When SrCoPuO6 in P-31c is calculated with r2SCAN+U, the magnitude of the Pu spin magnetic moment with spin-orbit coupling is 1.09 Bohr magnetons and the net spin moment μ_S from a spin-orbit calculation is 0.96 μB per formula unit.
When MnAlCm3S7 in P63 is calculated with r²SCAN, the magnitude of the Mn spin magnetic moment with spin-orbit coupling is 4.19 Bohr magnetons and the magnitude of the Cm spin magnetic moment with spin-orbit coupling is 6.54 Bohr magnetons.